formula; symmetry; method; result
CoTa2V3; R-3m; r²SCAN; "volume-normalized absorption cross section of a small nanosphere in water (400–700 nm) 10 μm²/μm³; volume-normalized absorption cross section of a small nanosphere in water (700–1350 nm) 3.3 μm²/μm³"
CeMnO6Pu; P4_2nm; r²SCAN+U; magnetic polarization J 0.65 T